Computed values

Q: What does LAK on r2SCAN geometries give for an O atom (bonded to 2 In and 1 Ga; 3.80 Å from the defect) at interstitial H (charge +1; as a hydroxyl; nearest metals Ga at 2.3 Å, Zn at 2.4 Å, Zn at 2.5 Å, Ga at 2.6 Å and Zn at 3.2 Å) in amorphous InGaZnO4 (cooled at 3 K/ps) (remark: such values missed their lab check; a learned potential made the glass)?
A: The ¹⁷O quadrupolar coupling constant C_Q is 3.85 MHz.

Q: What does rev-vdW-DF2 give for gaseous SnC3ClH7O, the monomer of Sn2(OiPr)2Cl2 (from the crystal with space group P21/c, 2 formula units per primitive cell)?
A: The magnitude of the molecular dipole is 1.80 D and the lowest harmonic frequency ω_min is 10 cm-1.

Task: estimate the rev-vdW-DF2 result for Al(acac)(CH3) fragment (acac = acetylacetonate) on the Al/Sc-terminated Al3Sc(111) surface (acac: acetylacetonate) (remark: some starts fell apart, so it may be short-lived).
Answer: Bader net charge Q_ads -1.38 e, adsorption-induced work function change at a coverage of one adsorbate per 1.16 nm² -0.48 eV and highest harmonic vibrational frequency of the adsorbate 3038 cm-1

Task: estimate the PBE0-D3(BJ) result for the gas-phase reaction Ti(iBu)4 → TiH(iBu)3 + Me2C=CH2 (remark: not checked against measurements).
Answer: reaction enthalpy at 298 K 125.4 kJ/mol and ΔS_rxn at 298 K and 1 bar 171 J/(mol K)

Q: What does r2SCAN on HSE06 geometries give for V_{Y} in C-type yttrium oxide (charge +2, spin 3/2, on the Y site with 6 O at a mean 2.28 Å, about C2 symmetry, nucleus: Y with 6 O at 2.18 to 2.62 Å, 4.75 Å from the atom with the most spin, mean of 2 alike) (remark: the state is in doubt; the ground state is unsure; the isotropic part lacks core polarization)?
A: The A_iso(⁸⁹Y) is 0.60 MHz and the anisotropic ⁸⁹Y hyperfine parameter b (A∥ = a + 2b) is -0.07 MHz.

Q: What does optB88-vdW//rev-vdW-DF2 give for the reaction Mo((CH3)3CN)2(N(CH3)2)* → Mo((CH3)3CN)2* + N(CH3)2* on Si-terminated Mo3Si(110) (remark: this method puts whole depositions too far uphill)?
A: The Δ_rE for separately adsorbed species is -0.53 eV.

Task: estimate the harmonic transition-state theory on r2SCAN+rVV10//rev-vdW-DF2 result for the reaction Mo((CH3)3CN)2(N(CH3)2)2* → Mo(CH3C(CH2)(CH3)N)((CH3)3CN)(N(CH3)2)2* + H* on Mo(110) (remark: the same calculation in rev-vdW-DF2 missed its lab check on barriers).
Answer: log10 of the forward rate constant in s⁻¹ at 200 °C 5.7, log10 of the forward rate constant in s⁻¹ at 300 °C 6.9, log10 of the forward rate constant in s⁻¹ at 400 °C 7.8, log10 of the reverse reaction rate per site in s⁻¹ at unit coverages and 300 °C 1.3 and log10 of the probability of reaction per surface impingement from the gas at 300 °C 0.0

Task: estimate the r2SCAN molecular dynamics result for one impact of a neutral 8 eV He atom on pristine tungsten (100) surface (incident along the normal, on a line that passes 0.35 Å from W 1.5 Å below the top and 1.87 Å from W 3.1 Å below the top, slab at 0 K) (remark: one trajectory, not a mean).
Answer: final kinetic energy of the remaining atoms after 113 fs 0.34 eV, potential energy change at the end of the simulation (113 fs) 0.46 eV and energy dissipated by the damping representing the surrounding solid by the end of the 113 fs run 0.06 eV